DFT results

At the optB88-vdW level, an Y$_\text{Te}$ center in γ-TeO$_{2}$ (1 of 8 replaced) (remark: doubtful: it includes the strain energy of another functional's geometry) shows a substitution energy of -6.43 eV. According to DD-PBE0, substitutional vanadium on the Ge site in stannite ZnCu$_{2}$GeS$_{4}$ (#121) (1 of 4 replaced) (remark: doubtful) has a calculated widest gap near the Fermi level of 0.953 eV. Measurements on undoped ZnCu2GeS4 (stannite, I-42m) find a band gap of 2.25 eV (300 K, direct). At the r2SCAN+D3(BJ) level, O substituting for N (site 5 of 6) in HfZr4NbN6 (P3m1) (1 in 18) shows a density of states within about 0.4 eV of the Fermi level of 0.329 states/eV per atom. At the TASK level, a v$_\text{O}^{0}$ center (next to 1 Cr and 2 Pd) in a sheet of Pd$_{2}$CrO$_{6}$ (27-atom host supercell) (remark: doubtful: the run may have ended in a false, metastable or unconverged electronic or spin state) shows an ionization energy of 7.32 eV.